First-principles data

Calculations on the reaction O-H* + O-SiMe(OMe)2* → (O)2SiMe(OMe)* + MeOH (later ligand exchange; following O-H* + SiMe(OMe)3 → O-SiMe(OMe)2* + MeOH; the grafted Si is bonded to one O of the surface) on a-SiO$_2$ slab with a surface OH concentration of 4.1 per nm² (slab area 1.45 nm² per cell) with HSE06-D3(BJ)//r2SCAN+rVV10 (remark: r2SCAN+rVV10 missed its lab check on barriers; one patch of a glass that a learned potential made) yield an activation barrier of 1.33 eV and a reverse barrier (from the adsorbed products) of 0.98 eV.